{"compound": "F-exchanged Ge(100)-(2×1):Cl (one Cl per dimer atom) with 3.1 Cl per nm² converted to F", "system": "1.28 nm² surface cell", "method": "r²SCAN+rVV10", "remark": "from a provisional projection", "mean F-Ge ICOHP for added fluorine bonded to 1 Ge [eV]": -7.05, "mean F-Ge bond order (ICOBI) for added F bonded to 1 Ge": 0.70}
{"compound": "amorphous-phase Zr2Al2O7", "system": "one Kr atom, at the minimum-energy site of one simulation cell, centre 2.4 Å from the closest atom of the guest-free glass, closest contact Kr···O = 2.73 Å", "method": "rev-vdW-DF2 on r²SCAN+rVV10 geometries", "remark": "not checked against measurements; a learned potential made the glass; bonds of the glass change", "solution energy E_sol (gas-phase reference, negative = bound) [eV]": 1.85}
{"compound": "one CO2 molecule on free-standing monolayer h-BN with a 13-atom hole (the three rings about one B) whose 9 rim atoms each carry one H", "method": "HSE06-D3(BJ) on r²SCAN+rVV10 geometries", "remark": "r2SCAN+rVV10 missed its lab check on the few such cases measured", "E_ads (physisorption, negative = bound) [eV]": -0.213}
{"compound": "hydrogenated a-SiCN containing 21 atom % H (Si46N32C26H28 supercell)", "system": "one HCl molecule, at one cell's bottleneck, in a ring of 10 Si, 6 C and 4 N atoms, centred 1.77 Å from the nearest atom of the undisturbed glass, closest contact H to H 1.42 Å, at the transition state", "method": "r²SCAN+rVV10", "remark": "the glass is a bond-switching model; for the intact gas, which may also react with the glass", "overall charge on the molecule by Bader partitioning [e]": -0.05, "molecular bond distance d_mol [Å]": 1.314, "Δr_max of the host atoms [Å]": 0.64, "glass deformation energy E_def [eV]": 0.63}